When a gain peak (mostly the antisymmetric stretch of H bonded to Ge and Si) in the infrared difference spectrum (after less before, reacting groups only, field normal to the surface, 20 cm-1 line width) of the step GeH3* → GeH* + H2(g) (at two bonded surface atoms (Si-GeH3 and Si-H)) on otherwise H-covered Si(110) (1.3 nm² cell) is calculated with r2SCAN+rVV10 (remark: not checked against measurements; this method's intensities are noisy on Si and Ge, and weak ones by twofold or more; the product may have lower forms), the IR band strength gained per cell, quoted for a single line with the same peak height is 35 km/mol.
When a gain peak (mostly the rock of CH3 bonded to N; the higher in wavenumber of 2 such) in the infrared difference spectrum (after less before, reacting groups only, field normal to the surface, 20 cm-1 line width) of the step O-H* + SiMe2(NMe2)2 → O-SiMe(NMe2)2* + CH4 on SiO2(101) (α-cristobalite, 4.9 single silanols/nm²) (1.6 nm² cell) is calculated with r2SCAN+rVV10 (remark: not checked against measurements; the product may have lower forms), the IR band strength gained per cell, quoted for a single line with the same peak height is 15 km/mol.